DFT results

crystal  space group  method  result
C₈H₉CuN₅O₃S  P1̄  r2SCAN+rVV10  CBM effective mass 24.00 m_0
CsBaPaO₄  I4mm  r²SCAN  m_h* (ab plane) 6.2 m_0; hole eff. mass (c direction) 1.3 m_0
BiAuSeS  R3m  r2SCAN + SOC  valence-band spin splitting 39 meV; CB spin splitting 0.00 meV; conduction-band spin-splitting coefficient α 0.27 eV Å
BaNi₃Ge₂  P6₃/mmc  r²SCAN  width of the hyperbolic region 0.00 eV; mean interband ε″ (800–2500 nm) 20
ZrIrIn₂  Cmcm  r²SCAN  ε_2^inter(3 eV) 14; ε_2^inter(5 eV) 8.9
Ca₂Pt₃Ge  R3̄m  HSE06  calculated VBM–CBM gap 0.00 eV
CuFeBr₄  I4̄  r2SCAN+U+rVV10  electron DOS mass m_de 8.3 m_0; effective conduction band density of states (300 K) 6e+20 cm⁻³; gap to the next-higher conduction band in the same spin channel 0.03 eV; effective hole mass 6.3 m_0; density-of-states mass m_d* for holes 8.3 m_0; hole effective density of states (Nv) at 300 K 6e+20 cm⁻³
MgZn₆Ga₆  Immm  r²SCAN  number of 3d electrons per zinc atom in filled states 10; E_F-referenced center of mass of the occupied Zn 3d partial DOS -8.11 eV; number of 4s electrons per gallium atom in filled states 1.5; E_F-referenced center of mass of the occupied Ga 4s partial DOS -6.06 eV; number of 4p electrons per gallium atom in filled states 2.6; E_F-referenced center of mass of the occupied Ga 4p partial DOS -3.94 eV